First-principles data

Compound, Symmetry, System, Theory, Remark, Result
the reaction Al(CH3)2I* → Al(CH3)I* + CH3* on Al-terminated Al3Ta(110), -, -, rev-vdW-DF2, this method missed its lab check; no saddle was found on the path; the top lies below the separated reactants or products, proposed-path barrier height above the adsorbed initial state 0.02 eV; E_max of the proposed path vs. gas-phase reactant -1.59 eV
reaction NbCp(CO)2* → Nb(CO)2* + (Cp)* on Si-terminated NbSi2(10-12), -, -, optB88-vdW//rev-vdW-DF2, this method puts whole depositions too far uphill, reaction energy with each species adsorbed separately 1.10 eV
molybdenum disilicide, -, "(320) facet, C11b structure, unreconstructed, vicinal to (110)", r²SCAN+rVV10 on rescaled PBEsol geometries, not checked against measurements, workfunction 4.47 eV
bare copper(111), -, "reaction [C2H5O]* + HfCl4 → Cl* + [C2H5O]HfCl3 at a full inhibitor layer of ethanol (bound by EtOH → C2H5O* + ½ H2; 4.7 per nm²), 1.48 nm² slab cell, gas phase at 10 Pa", transition-state theory on optB88-vdW//r²SCAN+rVV10, "not checked against measurements; a lower path may exist; from a constrained structure, not a true saddle; the top may be a constrained point on the way into the layer; with estimated vibrations", "log10 of the net rate per site in s⁻¹ at 150 °C, for this reaction in the absence of competing ones 1.3; log10 of the net rate per site in s⁻¹ at 250 °C, for this reaction in the absence of competing ones 1.2; log10 of the net rate per site in s⁻¹ at 350 °C, for this reaction in the absence of competing ones 1.2"
"wurtzite GaN alloyed with Zn and Zr at 25% and 25% of the cation sites, respectively", -, "σ = 0, monodomain, single SQS configuration, Ga24Zn12Zr12N48", DFT-PBEsol, not checked against measurements, "piezoelectric constant e33 2.89 C/m²; piezoelectric constant e31 -0.64 C/m²; piezoelectric constant e15 -0.27 C/m²; thin-film piezoelectric stress constant e31,f (clamped) -2.44 C/m²"
Be + Ba system (two neutral atoms in free space), -, "spin-polarized (unrestricted), lowest state found", scalar-relativistic ωB97M-V, unlike r2SCAN's, excess of α over β electrons at an interatomic distance of 0.2 Å 2
amorphous Al2O3 with 7.2 OH per nm², -, "trimethoxy(phenyl)silane adsorbed, 2.22 nm² cell, gas at 10 Pa", transition-state theory on ωB97M-V//r²SCAN+rVV10, not checked against measurements; one patch of a glass that a learned potential made; the slab has a lower form, "common logarithm of the fraction of sites occupied by the intact molecule at equilibrium at 250 °C, disregarding reactions -0.8"
reaction Ir(C2H4)2Cp(g) + 6 chd(g) → Ir(s) + 7 C6H6(g) + 7/2 H2(g) + 3 CH4(g), -, "chd: 1,3-cyclohexadiene", r²SCAN+rVV10//rev-vdW-DF2, "this method missed its lab check, putting depositions too far uphill", reaction energy from total electronic energies -5.44 eV; reaction free energy at 200 °C with each gas at 1 bar -9.93 eV; reaction free energy at 300 °C with each gas at 1 bar -10.68 eV; reaction free energy at 400 °C with each gas at 1 bar -11.45 eV
IGZO, "P2/m, #10", "gallium–oxygen divacancy, cation-ordered structure, O site coordinated by 2 Ga + 2 Zn (mean distance 1.99 Å), total magnetic moment 2 μB for q = +1 and 1 μB for q = 0", DD-r²SCAN, "one charge is never the lowest (negative U); such barriers missed their lab check, and real ones can be far lower", "Eb (Marcus), electron capture, q = +1 0.37 eV; Eb (Marcus), hole capture, q = 0 0.02 eV"
amorphous Si3N4 with 4.3×10¹⁴ cm⁻² NH2 and 4.3×10¹⁴ cm⁻² NH, -, "reaction N-H* + Ru(tmm)(CO)3 → N-Ru(CO)3(tmm·H)* (Ru(tmm)(CO)3 = tricarbonyl(trimethylenemethane)ruthenium) at a full inhibitor layer of trichloro(propyl)silane (bound by Si(nPr)Cl3 + H* → SiC3H7Cl2* + HCl; 2.6 per nm²), less one molecule per cell,, 1.16 nm² slab cell, gas phase at 10 Pa", transition-state theory on r²SCAN+rVV10, "not checked against measurements; from a constrained structure, not a true saddle; its edge-sharing tetrahedra may be unusually reactive; one patch of a glass that a learned potential made; the slab has a lower form; the true top may be higher; with estimated vibrations", "log10(A / s⁻¹) for the reaction from the adsorbed state at 250 °C 13.2; log10 of the surface reaction rate constant relative to the adsorbed state, k in s⁻¹, T = 250 °C -1.7"
4H-silicon carbide, "P6_3mc, #186", "complex of a silicon-site vacancy and oxygen at an interstitial site, 4H polytype, charge -1, spin 1/2, on the hexagonal site of Si, about Cs symmetry, nucleus: Si with 4 C at 1.84 to 1.90 Å, 1.84 Å from the atom with the most spin", PBEsol on HSE06 geometries, the isotropic part lacks core polarization, isotropic HFCC of ²⁹Si 19.4 MHz; b(²⁹Si) (A∥ = a + 2b) 0.22 MHz
gas-phase reaction BCl2(OH) → BCl2 + OH, -, -, a collision-limit estimate on ωB97M-V//PBE0-D3(BJ), not checked against measurements, upper bound on log10(k∞/s⁻¹) at 200 °C -50.3; upper bound on log10(k∞/s⁻¹) at 300 °C -38.4; upper bound on log10(k∞/s⁻¹) at 400 °C -30.0
clean Si(100)-p(2×2) with buckled dimers, -, "I atom (bonded to Si, and to Si of the surface) of intact adsorbed SiI4, adsorption density 0.85 nm⁻²", r²SCAN ΔSCF on r²SCAN+rVV10 geometries, "not checked against measurements; at best metastable, as a reacted form is lower", I 3d5/2 binding energy minus that of I bonded to Si in gaseous SiI4 -0.83 eV; initial-state term of ΔEB(I 3d5/2) relative to I attached to Si in SiI4 gas 1.34 eV; final-state relaxation contribution to the I 3d5/2 chemical shift from iodine bonded to silicon in the free SiI4 molecule -2.17 eV
bare m-ZrO2(-111) surface, -, "O atom (bonded to H and C, and to Zr of the surface; donating an H bond to O) of intact adsorbed iPrOH, adsorption density 0.75 nm⁻²", HSE06 ΔSCF on r²SCAN+rVV10 geometries, "its lab check passed, but had no case like this", O 1s core-electron binding energy (CEBE) from the adsorbate-free substrate's vacuum level on a scale anchored to one measured line 537.57 eV; O 1s core-level shift with respect to the substrate line 2.39 eV
gas-phase dissociative ionization e⁻ + AlMe(iBu) → Al(iBu)⁺ + CH3 + 2 e⁻, -, -, r²SCAN-D4//ωB97X-D3(BJ), not checked against measurements, thermochemical threshold Eth(0 K) 9.03 eV
surface reaction CF2_ads → CF_ads + F_ads on single-crystal Ru(0001), -, -, rev-vdW-DF2, -, "fluorine-carbon distance in the activated complex (bond being broken) 1.75 angstrom; ν_imag of the transition state (magnitude, slab frozen) 301 cm^-1; q_ads(TS), net Bader charge -0.69 e; E_ZPE(TS) − E_ZPE(IS) -0.03 eV"
an adlayer of cod on Al-terminated θ-CuAl2(001), -, "1.83 nm² cell, cod: 1,5-cyclooctadiene", RPBE//rev-vdW-DF2, "not checked against measurements; the surface itself rearranges; a forced packing, past saturation", "E_ads per adsorbate at 3.8 nm⁻² (average, negative = bound) 1.16 eV"
wurtzite aluminum nitride, "P6_3mc, #186", "silicon atom occupying an aluminum lattice site, net charge -1 e", DFT-r2SCAN, "such values missed their lab check, which had only other elements", "Al 2p ΔBE (initial state, defective minus perfect crystal, 2-atom average at 2.5 Å from the defect center) -0.64 eV; Al 2p ΔBE (initial state, defective minus perfect crystal, 2-atom average at 2.8 Å from the defect center) -0.24 eV; Al 2p ΔBE (initial state, defective minus perfect crystal, 2-atom average at 3.1 Å from the defect center) -0.46 eV; Al 2p ΔBE (initial state, defective minus perfect crystal, 2-atom average at 3.2 Å from the defect center) -0.45 eV; Al 2p binding energy shift relative to defect-free bulk in the initial-state approximation (single atom 3.5 Å from the defect centre) -0.65 eV; Al 2p ΔBE (initial state, defective minus perfect crystal, 2-atom average at 3.6 Å from the defect center) -0.67 eV"
"scandium-doped AlN, hexagonal BN-like polymorph with planarity enforced, 41.7% cation-site doping", -, "epitaxially strained to the (0001) plane of the wurtzite phase at -3% biaxial strain, single Al28Sc20N48 SQS", r²SCAN+rVV10, not checked against measurements, a lattice parameter 3.209 angstrom; c-axis lattice parameter 4.633 angstrom
Fe grown pseudomorphically on the clean TiC(100) surface, -, -, RPBE, the same calculation in r2SCAN+rVV10 missed its lab check on wetting, "ΔEf (ML 1) per atom vs. unstrained bulk metal, negative for wetting 1.00 eV; formation energy per atom of monolayer 2 relative to the unstrained bulk metal -0.48 eV; formation energy per atom of monolayer 3 relative to the unstrained bulk metal 0.18 eV; surface energy change Δγ at 1 ML, with the film metal referenced to its bulk 1.71 J/m2; binding energy per atom of the first monolayer relative to free atoms (positive = bound) 3.27 eV"
2D heterojunction of monolayer BN and polar α-In2Se3-structured monolayer In2Te3, -, "√3×√3 on 1×1 cells, rotated by 30°, the polar layer strained to fit, the polar layer's dipole towards BN, which lies on its fourfold side", HSE06 on r²SCAN+rVV10 geometries, not checked against measurements, valence band maximum of BN relative to that of the polar layer -1.855 eV; E_VBM(BN) − E_vac(below the polar layer) -7.828 eV
freestanding 2H-WTe2 monolayer with one W vacancy, -, -, r²SCAN+rVV10 + SOC, such values missed their lab check, E(+1/0) - E_VBM -0.16 eV; E_CBM - E(+1/0) 1.02 eV; charge-state transition energy E(+1/0) on the absolute vacuum scale -4.75 eV; E(0/-1) - E_VBM 0.46 eV; E_CBM - E(0/-1) 0.40 eV; charge-state transition energy E(0/-1) on the absolute vacuum scale -4.13 eV
P-doped wurtzite Al0.75Sc0.25N (8.33% anion substitution), -, "stress-free, Al36Sc12P4N44 SQS supercell, one configuration", r²SCAN+rVV10, -, "mean Z* of P normal to the c axis -2.17 e; average Born effective charge of P, ∥ c -2.74 e"
aqueous cleavage of the P-O bond of PO(OH)2-OPO(OH)2 (a cluster model of phosphosilicate glass) by HF with H3O⁺, -, "with 3 extra water molecules treated explicitly, 1 mol L⁻¹ preassembled etchant, via an associative pathway", LC-ωPBE-D3(BJ)/SMD//B3LYP-D4, this method missed its lab check, "ΔG‡(25 °C, largest rise from reactants or any earlier minimum) 75.3 kJ/mol; log10(k_Eyring/s⁻¹) per bond at 25 °C with 1 mol/L pre-associated etchant -0.4"